DFT results

aqueous conversion of [Cu(NH3)(H2O)5]³⁺ (octahedral, triplet) to [Cu(NH3)(H2O)5]³⁺ (octahedral, singlet) by PBE0-D3(BJ)/SMD//B3LYP-D4 with no outer waters (remark: not checked against measurements) -> standard Gibbs energy change at 25 °C 55.9 kJ/mol
carbon (C) (Fd-3m), (Ge(C) + V(C)) complex, charge 0, spin 1, about D3d symmetry, nucleus: C with 3 C at 1.51 to 1.53 Å and 1 Ge at 2.02 Å, with the most spin, mean of 6 alike by PBEsol on HSE06 geometries -> isotropic ¹³C hyperfine coupling a 34.8 MHz, axial ¹³C hyperfine coupling b (A∥ = a + 2b) 11.8 MHz, net spin on the atom (in its Voronoi cell) 0.206 electrons
amorphous In-Ga-Zn-O (In:Ga:Zn = 5:1:3), O atom (bonded to 2 In and 2 Zn; 2.68 Å from the defect) at interstitial H (charge -1; as a hydroxyl; nearest metals In at 2.5 Å, In at 2.5 Å, Zn at 2.5 Å, In at 2.6 Å and In at 2.7 Å) by HSE06 on r²SCAN geometries (remark: such values missed their lab check; a learned potential made the glass; it may ionize in a larger cell; metals trap two of the electrons, and in HSE06 such forms are almost never as stable as charge +1; includes a lasting rearrangement of the glass) -> quadrupole coupling C_Q of ¹⁷O -2.03 MHz
reaction Hf(MeCp)2(NH3)* → Hf(MeCp)(NH3)* + (MeCp)* on Hf/N-terminated HfN(100) by rev-vdW-DF2 -> Hf-C distance in the transition state (breaking bond) 3.34 Å, magnitude of the transition state's imaginary frequency (rigid slab) 35 cm-1, net Bader charge on the adsorbate in the transition state -0.24 e, zero-point correction to the forward barrier 0.05 eV
an extra Ru atom in amorphous CaMgSi2O6, charge +2, mean over cells' lowest sites by r2SCAN meta-GGA (remark: a learned potential made the glass) -> Bader charge of Ru 1.11 e, net spin moment 1 μB
SiO2 film on the Si(001) substrate in model 3, O atom (bonded to 2 Si at 1.60 Å with an angle of 156°; 2.9 Å from the defect's centre; 4.6 Å into the amorphous SiO2 from the other interface) at an O dangling bond (backed by one Si) with F in place of the O (charge 0; 5.4 Å into the amorphous SiO2 from the interface) in a stack by PBEsol ΔSCF on HSE06 geometries (remark: atoms' shifts narrowly missed their lab check; one small model of the interface) -> core-level O 1s binding-energy shift (relative to the same atom without the defect) -0.37 eV, initial-state part of the O 1s shift (relative to the same atom without the defect) -0.49 eV, final-state (screening) part of the O 1s shift (relative to the same atom without the defect) 0.12 eV
Al0.25Ga0.75N(0001) with an overlayer of Al2O3, Al atom (bonded to 4 O at 1.86 to 2.08 Å; 1.6 Å from the defect's centre; 4.1 Å into the amorphous Al2O3 from the interface at the Ga face (0001) of Al0.25Ga0.75N) at an O vacancy (charge 0; 3.6 Å into the amorphous Al2O3 from the interface at the Ga face (0001) of Al0.25Ga0.75N) in a stack by r²SCAN ΔSCF on HSE06 geometries (remark: atoms' shifts narrowly missed their lab check; one small model of the interface; the glass has partly ordered; the frozen core made Al's shifts 12% off in test molecules) -> core-level Al 2p binding-energy shift (relative to the same atom without the defect) -0.96 eV
Si3Ge (P-4m2) with O on 6.25% of the Ge sites (7.5×10²⁰ cm⁻³), ordered alloy, periodic array of neutral dopants, at the undoped r2SCAN lattice, site symmetry mm2, no spin-orbit coupling by HSE06 on r²SCAN geometries (remark: not checked against measurements) -> theoretical band gap of the undoped host 0.907 eV
molybdenum monocarbide (MoC) (P-6m2), vacancy-assisted Ni migration, on C's site, paired with a vacancy of C by HSE06 on r²SCAN geometries (remark: not checked against measurements; a hybrid on so coarse a k-mesh is unreliable in a metal; activation energies built on it missed their lab check) -> migration barrier (within the (001) plane) 1.92 eV
aluminum (Al) (Fm-3m), indium as a solute on the (111) face, unreconstructed, with the B step (close-packed, with a triangular microfacet), on the vicinal (332) surface with terraces 13.1 Å wide, one In per 8.5 Å of step, with In in place of a step-edge Al atom by GGA-PBEsol (remark: converged only to about 0.04 eV) -> change in the work function from the clean surface's -0.08 eV
RhCl3* → RhCl2* + Cl* on H-precovered Al/Rh-terminated RhAl(110) (11.9 H/nm²), 1.01 nm² cell by harmonic transition-state theory on r²SCAN+rVV10//rev-vdW-DF2 (remark: the same calculation in rev-vdW-DF2 missed its lab check on clean surfaces' barriers; it may split as it lands; may be too fast, as any rise to the separated fragments isn't counted) -> log10 of the forward rate constant in s⁻¹ (200 °C) 7.6, log10 of the forward rate constant in s⁻¹ (300 °C) 8.6, log10 of the forward rate constant in s⁻¹ (400 °C) 9.2
adsorbate-free Co(0001), Ta atom (in Cl4Ta; bonded to 4 Cl, and to 2 Co of the surface) of the adsorbed product of the step TaCl5 → TaCl4* + Cl*, coverage 1.19 per nm² by RPBE ΔSCF on r²SCAN+rVV10 geometries (remark: not checked against measurements; the product may have lower forms; about the mean of a spin-split line; less sure for a transition metal in a compound) -> core-level Ta 4f7/2 binding-energy shift (relative to Ta bonded to 5 Cl in gaseous TaCl5, after adding the adsorbate-free surface's work function) -4.63 eV
wet-chemical oxidation of the silicon–germanium bond in Si(OH)3–Ge(SiH3)3 (SiGe cluster model) by aqueous peracetic acid, 3 further explicit waters, etchant at 1 mol/L, multistep oxidation by r²SCAN-D4/SMD//B3LYP-D4 (remark: this method missed its lab check; ωB97M-V's barriers for Ge and SiGe are far above those from measured etch rates) -> Gibbs energy barrier at 25 °C (largest rise from the reactants or any minimum reached first) 59.2 kJ/mol, log10 of the Eyring rate per bond in s⁻¹ (25 °C, 1 mol/L of etchant) 2.4
wurtzite Al0.67Sc0.33N(0001) film sandwiched between two Pt(111) electrodes under short-circuit boundary conditions, 8 cation planes thick, ordered alloy with zigzag chains of the rarer cation, fcc Pt strained to fit the film, abrupt single-domain model, with Ga in place of all the outermost cations at its top interface, polarized toward the top interface by r²SCAN+rVV10 (remark: not checked against measurements) -> out-of-plane polarization in the film's middle as a share of the bulk's 101 %
reaction Cu(P(CH3)3)(Cp)* → Cu(cyclo[CCHCHCHCH])(P(CH3)3)* + H* on Cu(111) by r²SCAN+rVV10//rev-vdW-DF2 (remark: the same calculation in rev-vdW-DF2 missed its lab check) -> activation barrier from the adsorbed reactant 1.28 eV, energy of the transition state relative to the gas-phase reactant -0.89 eV
reaction Al(CH3)2Cl* → Al(CH3)2* + Cl* on Al-terminated θ-CuAl2(001) precovered with 2.2 Me-amd per nm², 1.83 nm² cell, Me-amd: N,N'-dimethylacetamidinate by rev-vdW-DF2 (remark: this method missed its lab check on clean surfaces' barriers; the layer rearranges into a lower form than its reference; the layer has a lower arrangement that the search missed; counts from the reactant's rearranged layer; the top may be too high, as its layer is in a higher form than the reactant's) -> activation barrier from the adsorbed reactant 0.43 eV